First-principles data

trigonal Se in P3121, -1% uniaxial strain along [11-20] by PBE+D3(BJ) (remark: doubtful: it relaxed to a cell whose proportions differ from the given one's by over 8%) => me* 0.09 m_0
orthorhombic Pb2HfTiO6 in Pmm2, +0.8% biaxial strain in the (001) plane by DFT (PBE) (remark: doubtful) => me* 1.19 m_0
monoclinic HgZnS2 in P2, -2.4% uniaxial strain along [001] by DFT (PBEsol) => me* 0.13 m_0
monoclinic Pb4S3Se in P2/c by mBJ (remark: doubtful) => me* 0.22 m_0
monoclinic MnZnS2 in Cm by mBJ => me* 1.39 m_0
TiGeSi4N8 in I-4 by DFT (PBE) (remark: doubtful) => me* 3.58 m_0
trigonal WMo2S4Se2 in P3m1, +2.25% uniaxial strain along [1-100] by rev-vdW-DF2 => me* 0.63 m_0
orthorhombic LaGaO3 in Pnma by DFT (PBE) => me* 0.50 m_0